{"formula": "(21-31) twin in hcp Ru doped with Ge at the boundary", "case": "solute swapped for a Ru atom 1.4 Å from the plane of the boundary, one per 0.93 nm² of boundary area", "xc": "DFT-r2SCAN", "remark": "this method missed its lab check", "segregation energy relative to a substitutional site in bulk Ru (negative = favorable segregation) [eV]": -0.71}